| compound | space group | functional | remark | computed k-mesh bandgap (can be wider than the actual bandgap, values under 0.1 eV given as 0) [eV] |
|---|---|---|---|---|
| hexagonal Gd2CoAl3 | P63/mmc | PBE+U | - | 0.00 |
| cubic Mg23Eu6B | Fm-3m | PBE+U | - | 0.00 |
| Ho2Mn9B4C2 | P6/mmm | DFT (PBE) | 4f levels left out | 0.00 |
| BaCrNiO4 | Pmmn | r2SCAN meta-GGA | - | 0.00 |
| cubic Na4MnCu3F12 | Im-3m | r2SCAN meta-GGA | - | 0.00 |
| orthorhombic Na2MnSi2O6 | Fdd2 | PBE+U | - | 2.93 |
| orthorhombic Ba4Ni6MoO16 | Fmm2 | r2SCAN meta-GGA | - | 0.63 |
| tetragonal BaNi2B2O6 | I4/mcm | PBE+U | - | 2.75 |
| DyCr5Fe2Cu5 | Imm2 | DFT (PBE) | 4f levels left out | 0.00 |
| monoclinic Y3Ni4Ge6 | P21/m | DFT (PBE) | - | 0.00 |
| Sr3CuCrO6 | C2/c | PBE+U | - | 0.24 |
| rhombohedral VMn2Co6Pd3 | R-3m | DFT (PBE) | - | 0.00 |